First-principles data

We ran DFT-PBEsol on S on the Si site at the (114)[1-10] symmetric tilt grain boundary in C11b WSi<sub>2</sub> (one solute atom per 0.82 nm²) (remark: not checked against measurements) and found that its segregation energy from a substitutional site in bulk WSi2 (negative if bound) (most stable site) is -1.31 eV.
When P substituting for W at the tetragonal WSi<sub>2</sub>(110)/Ti-terminated TiN(111) coincidence interface (one solute atom per 0.71 nm², matched at 4:9 surface cells, rotated by 0.2°, TiN strained by 1.2% and 0.4%) is calculated with DFT-r2SCAN (remark: not checked against measurements; an idealized interface, with no sites tried inside the TiN), the segregation energy from a substitutional site in bulk WSi2 (negative if bound) (most stable site) is -3.90 eV.